Relaxed structures from a DFT study of a recoiling O atom in Si2N2O; sinoite structure, axes c < b < a, bonded to 2 Si, 200-atom cell at 0 K, 64° from pointing at a bonded neighbour, on a line that passes 0.7 Å from the O atom 3.3 Å ahead

They can include metastable forms, forms that only their symmetry keeps from distorting, and reference structures, such as a clean host or a free molecule. Many lattices were held, and may come from another functional. Learned potentials proposed many of the starting structures, and made any amorphous part.

A supercell after a recoil (80 N, 40 O and 80 Si atoms), relaxed in r2SCAN:
200
Lattice="8.8825 -5.4931 9.7056 -13.3237 2.7465 4.8528 0 -10.9861 -9.7056" pbc="T T T"
O 0.008 -9.818 -7.528
Si -1.572 -10.1 -7.252
N 1.947 -10.254 -5.579
N -1.912 -10.205 -5.567
N -2.559 -7.48 -5.575
O -4.455 -9.377 -5.147
O -0.029 -6.636 -5.132
O 0.033 -12.053 -5.036
Si 1.603 -11.757 -4.81
Si -1.528 -11.7 -4.804
Si -6.015 -9.024 -4.842
Si -2.902 -8.999 -4.837
Si -1.586 -6.269 -4.835
N -6.325 -8.875 -3.158
N 2.418 -8.901 -3.156
N -1.974 -11.584 -3.142
N 1.923 -11.623 -3.127
N -11.335 -8.877 -3.14
N -2.592 -8.852 -3.15
N -10.821 -6.114 -3.139
N -7.001 -6.145 -3.145
N -1.916 -6.133 -3.147
O -4.457 -6.929 -2.696
O 4.462 -12.469 -2.611
O -8.813 -9.765 -2.552
O -0.098 -9.757 -2.596
O -0.032 -4.214 -2.614
Si 2.887 -12.839 -2.371
Si -7.229 -10.106 -2.365
Si -1.679 -10.079 -2.361
Si 1.475 -10.123 -2.39
Si -11.74 -7.37 -2.395
Si -6.005 -7.348 -2.417
Si -2.908 -7.33 -2.403
Si -7.329 -4.622 -2.393
Si -1.591 -4.616 -2.388
N 2.447 -12.999 -0.709
N 6.397 -13.021 -0.728
N -6.722 -10.271 -0.721
N 1.788 -10.256 -0.711
N -2.165 -10.25 -0.709
N -6.305 -7.533 -0.733
N -2.612 -7.509 -0.712
N 2.489 -7.53 -0.723
N -10.826 -4.755 -0.705
N -6.947 -4.797 -0.728
N -1.965 -4.788 -0.717
N 1.912 -4.774 -0.706
N -2.499 -2.043 -0.714
O 4.426 -14.807 -0.205
O -0.109 -12.076 -0.232
O -0.034 -6.652 -0.238
O -8.888 -6.636 -0.238
O -0.009 -1.113 -0.171
O 4.261 -9.623 -0.113
O -4.458 -3.87 -0.15
Si 6.005 -14.513 0.033
Si 1.471 -11.776 0.035
Si -1.681 -11.743 0.046
Si 2.747 -9.063 0.049
Si -5.754 -9.014 0.044
Si -10.456 -6.275 0.035
Si -7.302 -6.328 -0.001
Si -1.61 -6.307 0.034
Si 1.537 -6.289 0.038
Si -11.795 -3.527 0.026
Si -1.589 -0.789 0.042
Si 2.852 -14.506 0.05
Si -3.155 -9 0.052
Si -6.04 -3.561 0.056
Si -2.877 -3.545 0.053
N 2.475 -14.371 1.719
N 6.375 -14.355 1.707
N -6.948 -11.623 1.713
N -2 -11.613 1.724
N 1.85 -11.624 1.713
N 6.926 -11.618 1.704
N -6.286 -8.891 1.704
N -2.64 -8.873 1.72
N 2.403 -8.867 1.718
N -6.987 -6.167 1.67
N -1.932 -6.14 1.718
N 1.916 -6.129 1.71
N -11.504 -3.391 1.719
N -6.48 -3.42 1.719
N -2.47 -3.389 1.715
N 2.546 -3.379 1.723
N -10.831 -0.655 1.723
N -6.937 -0.658 1.726
N -1.985 -0.615 1.7
O -9.025 -4.312 1.997
O -4.465 -12.529 2.222
O 4.402 -12.515 2.175
O -0.086 -9.743 2.211
O 4.409 -7.042 2.18
O 0.033 -4.266 2.213
O -4.47 -6.949 2.27
O -4.449 -1.642 2.258
Si -7.283 -10.097 2.449
Si -7.492 -4.669 2.36
Si -10.56 -4.64 2.433
Si -2.899 -12.871 2.478
Si 2.829 -12.845 2.452
Si 5.975 -12.844 2.45
Si -1.659 -10.092 2.456
Si 1.479 -10.107 2.472
Si -6.036 -7.355 2.471
Si 2.842 -7.374 2.458
Si -2.906 -7.341 2.486
Si -1.533 -4.624 2.458
Si 1.601 -4.611 2.473
Si -11.798 -1.866 2.474
Si -6.039 -1.927 2.48
Si -2.85 -1.882 2.473
Si -7.324 0.855 2.471
N -2.529 -13.007 4.148
N 2.485 -12.998 4.131
N 1.878 -10.254 4.141
N -1.978 -10.248 4.142
N 6.944 -10.247 4.125
N -6.486 -7.545 4.119
N 2.517 -7.517 4.139
N 6.338 -7.52 4.118
N -7.463 -4.905 4.071
N -1.865 -4.755 4.143
N 1.988 -4.763 4.147
N -2.347 -1.977 4.104
N 2.525 -2.012 4.148
N -10.832 0.717 4.142
N -6.966 0.718 4.148
N -2.491 -7.491 4.15
O -5.975 -4.829 4.168
N -6.392 -2.044 4.161
O -0.036 -12.12 4.607
O 4.417 -9.41 4.605
O -4.456 -9.297 4.636
O 4.505 -3.781 4.587
O -8.888 -1.132 4.636
O 0.03 -6.617 4.656
O -4.217 -3.552 4.842
Si -1.598 -11.758 4.886
Si 1.529 -11.775 4.883
Si -6.034 -9.022 4.883
Si -2.883 -8.998 4.903
Si 2.856 -9.039 4.88
Si 5.98 -9.033 4.874
Si -7.524 -6.422 4.906
Si -1.539 -6.27 4.907
Si 1.602 -6.275 4.899
Si 2.925 -3.516 4.894
Si -2.64 -3.447 4.926
Si -10.458 -0.794 4.893
Si -7.321 -0.796 4.908
Si -11.755 1.957 4.905
Si -5.786 -3.421 4.984
N -7.02 -6.16 6.539
N -2.522 -8.859 6.577
N 2.514 -8.896 6.561
N 6.34 -8.892 6.553
N 6.944 -6.152 6.561
N -1.917 -6.114 6.582
N 1.978 -6.141 6.568
N -6.373 -3.396 6.585
N 2.577 -3.386 6.578
N -2.313 -3.326 6.596
N -6.927 -0.644 6.578
O -4.458 -6.994 7.047
O -4.431 -1.591 7.04
O -0.011 -9.735 7.077
O 4.443 -7.025 7.094
O 0.075 -4.315 7.083
Si -1.579 -10.095 7.325
Si -6.028 -7.354 7.297
Si 2.88 -7.392 7.328
Si 6.009 -7.382 7.321
Si -2.886 -7.338 7.32
Si -7.346 -4.636 7.284
Si 1.642 -4.633 7.325
Si -6.001 -1.885 7.34
Si -2.852 -1.869 7.324
Si -10.398 0.88 7.332
Si -1.493 -4.619 7.354
N -2.533 -7.5 8.998
N 2.493 -7.542 8.998
N -1.907 -4.759 9.014
N 1.965 -4.788 9.005
N 6.915 -4.782 8.983
N -6.342 -2.037 9.01
N -2.579 -2.02 9.013
O -0.002 -6.626 9.505
O -4.451 -3.946 9.481
Si -6.017 -3.568 9.738
Si -2.892 -3.548 9.75
Si -7.239 -0.762 9.738
Si -1.572 -6.285 9.758
Si 1.574 -6.296 9.754
N -2.526 -3.395 11.427
O -0.013 -4.307 11.916
Si -1.585 -4.632 12.174
Si -6.033 -1.889 12.169

A supercell after a recoil (80 N, 40 O and 80 Si atoms), relaxed in r2SCAN:
200
Lattice="8.8825 -5.4931 9.7056 -13.3237 2.7465 4.8528 0 -10.9861 -9.7056" pbc="T T T"
O -0.003 -9.809 -7.516
Si -1.577 -10.123 -7.238
N -1.938 -10.255 -5.561
N 1.913 -10.258 -5.566
N -2.538 -7.507 -5.562
O -0.021 -12.115 -5.061
O -4.458 -9.378 -5.134
O -0.014 -6.644 -5.1
Si -1.59 -11.771 -4.805
Si 1.55 -11.772 -4.813
Si -6.018 -9.02 -4.836
Si -2.898 -9.027 -4.827
Si -1.577 -6.285 -4.818
N -6.336 -8.872 -3.156
N -1.967 -11.626 -3.132
N 1.912 -11.618 -3.135
N -11.347 -8.88 -3.138
N -2.572 -8.877 -3.147
N 2.454 -8.878 -3.147
N -10.819 -6.13 -3.138
N -6.98 -6.133 -3.144
N -1.922 -6.143 -3.139
O -4.451 -6.964 -2.659
O 4.465 -12.471 -2.615
O -0.075 -9.775 -2.563
O -0.02 -4.249 -2.624
O -8.821 -9.747 -2.526
Si 2.881 -12.834 -2.379
Si -7.236 -10.101 -2.353
Si -1.663 -10.109 -2.357
Si 1.511 -10.108 -2.383
Si -11.752 -7.373 -2.391
Si -6.012 -7.351 -2.403
Si -2.893 -7.355 -2.393
Si -7.322 -4.618 -2.386
Si -1.585 -4.625 -2.383
N 2.459 -12.993 -0.714
N 6.391 -13.024 -0.713
N -6.717 -10.261 -0.71
N -2.17 -10.266 -0.711
N 1.898 -10.251 -0.715
N -6.352 -7.534 -0.73
N -2.562 -7.531 -0.713
N 2.474 -7.506 -0.714
N -10.821 -4.764 -0.715
N -6.953 -4.784 -0.713
N -1.96 -4.787 -0.713
N 1.918 -4.759 -0.708
N -2.498 -2.04 -0.708
O -0.02 -6.631 -0.262
O 4.42 -14.824 -0.214
O -0.078 -12.024 -0.242
O 4.386 -9.35 -0.189
O -8.895 -6.634 -0.227
O -4.455 -3.849 -0.195
O -0.002 -1.126 -0.182
Si 2.846 -14.504 0.04
Si 5.997 -14.525 0.044
Si -1.664 -11.751 0.035
Si 1.507 -11.756 0.033
Si -5.739 -8.993 0.046
Si 2.815 -9.016 0.043
Si -10.466 -6.282 0.036
Si -7.315 -6.311 0.018
Si -1.586 -6.3 0.036
Si 1.54 -6.27 0.039
Si -11.774 -3.535 0.03
Si -6.029 -3.541 0.044
Si -2.878 -3.547 0.05
Si -3.159 -9.008 0.056
Si -1.578 -0.8 0.053
O -4.189 -6.926 1.115
N 2.48 -14.366 1.713
N 6.363 -14.377 1.719
N -6.935 -11.624 1.72
N -1.975 -11.638 1.716
N 1.878 -11.621 1.711
N 6.936 -11.634 1.732
N -6.275 -8.886 1.727
N -2.637 -8.916 1.728
N 2.445 -8.871 1.714
N -7.005 -6.15 1.71
N -1.818 -6.143 1.74
N 1.911 -6.12 1.715
N -11.428 -3.383 1.71
N -6.411 -3.4 1.717
N -2.495 -3.404 1.72
N 2.562 -3.376 1.721
N -10.828 -0.647 1.709
N -6.959 -0.643 1.715
N -1.955 -0.649 1.723
O -4.458 -12.523 2.235
O 4.416 -12.519 2.192
O -0.066 -9.757 2.2
O 4.417 -7.052 2.184
O -8.924 -4.292 2.208
O -4.455 -1.576 2.191
O 0.042 -4.203 2.252
Si -2.87 -7.343 2.397
Si -2.89 -12.879 2.474
Si 5.983 -12.864 2.469
Si 2.84 -12.847 2.455
Si -7.284 -10.11 2.461
Si -1.636 -10.118 2.455
Si 1.504 -10.104 2.465
Si -6.155 -7.377 2.519
Si 2.844 -7.367 2.461
Si -10.497 -4.622 2.463
Si -7.356 -4.625 2.467
Si -1.519 -4.612 2.475
Si 1.605 -4.596 2.478
Si -11.777 -1.869 2.468
Si -6.027 -1.886 2.465
Si -2.883 -1.892 2.469
Si -7.331 0.87 2.464
O -4.545 -6.808 2.604
N -2.52 -13.019 4.145
N 2.491 -12.995 4.132
N -1.972 -10.271 4.136
N 6.95 -10.258 4.147
N 1.888 -10.249 4.138
N -2.468 -7.517 4.095
N 2.515 -7.511 4.142
N 6.335 -7.517 4.15
N -6.979 -4.778 4.142
N -1.926 -4.761 4.14
N 2.003 -4.761 4.146
N -6.378 -2.024 4.144
N -2.532 -2.02 4.147
N 2.498 -2.011 4.147
N -10.818 0.72 4.139
N -6.97 0.729 4.14
N -6.494 -7.541 4.171
O -0.025 -12.122 4.618
O 4.421 -9.405 4.614
O -4.458 -9.292 4.64
O 0.023 -6.588 4.621
O -4.456 -3.894 4.637
O 4.503 -3.751 4.611
O -8.881 -1.143 4.62
Si -1.591 -11.774 4.888
Si 1.54 -11.769 4.885
Si -6.034 -9.035 4.913
Si -2.873 -9.003 4.873
Si 2.857 -9.032 4.885
Si 5.984 -9.039 4.893
Si -7.375 -6.271 4.924
Si -1.556 -6.282 4.872
Si 1.592 -6.265 4.893
Si -6.026 -3.544 4.891
Si -2.883 -3.542 4.889
Si 2.917 -3.507 4.899
Si -10.445 -0.789 4.89
Si -7.317 -0.785 4.898
Si -11.75 1.951 4.903
N -2.511 -8.875 6.553
N 2.51 -8.882 6.566
N 6.344 -8.893 6.569
N -6.968 -6.139 6.583
N -1.923 -6.138 6.554
N 1.942 -6.126 6.57
N 6.947 -6.147 6.572
N -6.398 -3.397 6.566
N -2.512 -3.397 6.564
N 2.549 -3.377 6.577
N -6.948 -0.637 6.574
O -4.449 -7.026 7.048
O -4.456 -1.55 7.043
O -0.006 -9.747 7.074
O 4.438 -7.012 7.091
O 0.011 -4.261 7.061
Si -1.576 -10.106 7.314
Si -6.015 -7.371 7.324
Si -2.875 -7.364 7.306
Si 2.868 -7.369 7.325
Si 6.004 -7.378 7.329
Si -7.34 -4.626 7.326
Si -1.559 -4.624 7.31
Si 1.582 -4.609 7.316
Si -6.02 -1.889 7.316
Si -2.89 -1.89 7.315
Si -10.404 0.885 7.338
N -2.527 -7.514 8.986
N 2.487 -7.522 8.995
N -1.933 -4.773 8.986
N 1.927 -4.766 8.995
N 6.921 -4.786 9.001
N -6.361 -2.039 8.996
N -2.55 -2.04 8.994
O -0.012 -6.627 9.486
O -4.459 -3.932 9.479
Si -1.581 -6.286 9.74
Si 1.557 -6.28 9.743
Si -6.02 -3.555 9.749
Si -2.894 -3.556 9.74
Si -7.233 -0.754 9.74
N -2.535 -3.403 11.418
O -0.017 -4.28 11.909
Si -1.585 -4.629 12.167
Si -6.024 -1.89 12.185
